Simulation summary

We ran PBEsol on the neutral N vacancy (next to 4 In and 2 Y) in In2N6ScY3 [#47] (24-atom simulation cell, with respect to the elemental phases) and found that its E_f is 1.3 eV.

When a neutral Al-on-Ga antisite in In2GaAlN4 [Pm] (32-atom cell, from the pure elements) is calculated with r²SCAN, the E_f is -1.9 eV.

When a neutral Ge-on-C antisite (site 2 of 2) in Si2CGe [P3m1] (32-atom cell, from the pure elements) is calculated with r2SCAN+D3(BJ)-ATM, the E_f is 0.2 eV.

We ran PBE on a neutral Pt-on-Ag antisite in PtAgCu3 [R3m] (35-atom cell, from the pure elements) and found that its E_f is -0.2 eV.

When neutral Ga on the Al site (site 2 of 3) in ordered Ga0.5Al1.5O3 [#146] (40-atom simulation cell, with respect to the elemental phases) is calculated with PBE+D4 (remark: doubtful: it includes the strain energy of another functional's geometry), the E_f is 3.0 eV.

We ran PET-OMat-S (machine-learned potential) on the neutral Ti vacancy in TaTiW [#74] (36-atom simulation cell, with respect to the elemental phases) and found that its E_f is 2.5 eV.

We ran PBEsol on the neutral Mg vacancy in wurtzite MgO [#186] (in the magnesium-rich limit, using a cell of 36 atoms) (remark: doubtful: it includes the strain energy of another functional's geometry) and found that its E_f is 9.0 eV.

We ran r²SCAN on a neutral In-on-As antisite (site 4 of 4) in In6PAs4Sb [Pm] (24-atom cell, from the pure elements) (remark: doubtful) and found that its E_f is 2.0 eV.

We ran PW91 on neutral O at an interstitial site in AgZr3 [#221] (in the zirconium-rich limit, using a cell of 32 atoms) (remark: doubtful: it includes the strain energy of another functional's geometry) and found that its E_f is -5.3 eV.

When the neutral Hf vacancy (site 1 of 2) in ordered Hf0.75Zr0.25O2 [#25] (24-atom simulation cell, with respect to the elemental phases) is calculated with LDA (remark: doubtful: it includes the strain energy of another functional's geometry), the E_f is 17.5 eV.

We ran PBE on a neutral Sb-on-Bi antisite (site 2 of 3) in a sheet of Bi3SbTe6 (20-atom cell, from the pure elements) and found that its E_f is 0.3 eV.

We ran PBEsol on neutral Li at an interstitial site in AlO6ScY2 [#187] (30-atom simulation cell, with respect to the elemental phases) and found that its E_f is 1.2 eV.

When neutral Sn on the Pt site in Pt2Sn3 [#194] (in the platinum-rich limit, using a cell of 30 atoms) is calculated with MACE-MPA-0 (machine-learned potential), the E_f is 2.6 eV.

When the neutral Se vacancy (site 6 of 7) in Pt3SSe7Ti [#6] (24-atom simulation cell, with respect to the elemental phases) is calculated with rev-vdW-DF2 (remark: doubtful: it includes the strain energy of another functional's geometry), the E_f is 1.7 eV.

When neutral H at an interstitial site in Ir (36-atom simulation cell, with respect to the elemental phases) is calculated with PBEsol, the E_f is 0.8 eV.

We ran r2SCAN+D3(BJ) on a neutral C self-interstitial in CSnZr2 MAX phase (32-atom simulation cell, with respect to the elemental phases) (remark: doubtful: it includes the strain energy of another functional's geometry) and found that its E_f is 2.2 eV.

We ran PBE+D3(BJ) on neutral Sn on the S site in 2H-S2Sn (Sn-rich chemical potentials, 27 atoms per supercell, biaxial ε_∥ = +1% in (0001)) and found that its E_f is 1.3 eV.

When the neutral O vacancy (4-fold site) in Hf2O5Rb2 [#123] (36-atom simulation cell, with respect to the elemental phases) is calculated with AM05 (remark: doubtful: it includes the strain energy of another functional's geometry), the E_f is 6.3 eV.

When neutral Fe on the Ni site in FeNiP [#189] (27-atom simulation cell, with respect to the elemental phases) is calculated with SevenNet-0 (machine-learned potential), the E_f is -0.2 eV.

We ran PBEsol on the neutral K vacancy in ordered KTa0.5Nb0.5O3 [#225] (30-atom simulation cell, with respect to the elemental phases) and found that its E_f is 4.5 eV.

When the neutral Se vacancy (next to 1 Mg and 3 Zn) in ordered Mg0.5Zn0.5Se [#156] (36-atom simulation cell, with respect to the elemental phases) is calculated with PBEsol (remark: doubtful: it includes the strain energy of another functional's geometry), the E_f is 4.1 eV.

When the neutral S vacancy (site 3 of 3) in Cu4Na2S3 [#12] (36-atom simulation cell, with respect to the elemental phases) is calculated with LDA (remark: doubtful: it includes the strain energy of another functional's geometry), the E_f is 2.9 eV.

We ran SevenNet-0 (machine-learned potential) on the neutral O vacancy in a sheet of OSn (in the oxygen-rich limit, using a cell of 36 atoms) (remark: doubtful) and found that its E_f is 3.3 eV.

We ran LDA on a neutral O interstitial in ScInN2 [P3m1] (36-atom cell, from the pure elements) (remark: doubtful: it includes the strain energy of another functional's geometry) and found that its E_f is -0.5 eV.